Simulation summary

* interstitial H in amorphous InGaZnO4 (cooled at 3 K/ps), 168-atom sample no. 5: HSE06 + transition-state theory with r2SCAN prefactors (remark: a learned potential made the glass; the activation energy is too high, to judge by measurements) diffusion activation energy of the defect (charge state +1, 100–400 °C) 1.02 eV, log10 D0 (cm²/s), q = +1, 100–400 °C -1.7
* oxygen vacancy in amorphous In–Ga–Zn–O (In:Ga:Zn = 2:3:1), 174-atom sample no. 8: DD-PBE0 + transition-state theory with r2SCAN prefactors (remark: a learned potential made the glass; not checked against measurements; corrected for the glass's own relaxation) diffusion activation energy of the defect (charge state +2, 100–400 °C) 1.09 eV, log10 D0 (cm²/s), q = +2, 100–400 °C -2.0